Si-N scission by HF with H3PO4 (aqueous, SiCN modeled as the cluster Si(CH3)(NH2)2-NHSiH3), 3 further explicit waters, etchant at 1 mol/L, its parts already together, associative path / ωB97M-V/SMD//B3LYP-D4 (remark: this method missed its lab check) / Gibbs energy of the fourth transition state relative to the separated reactants (Si-N breaks, 25 °C) -71.0 kJ/mol / Gibbs energy of the product complex relative to the separated reactants (25 °C) -118.2 kJ/mol